Simulation summary

DFT (PBEsol) predicts that TaTi3P4 (C2) (at 12 GPa) has a V/N of 14 Å³ per atom.
HSE12 gives NbAlCo (P63/mmc) (remark: doubtful: a missing or small moment may come from starting with too little spin, or none) a V/N of 14 Å³ per atom.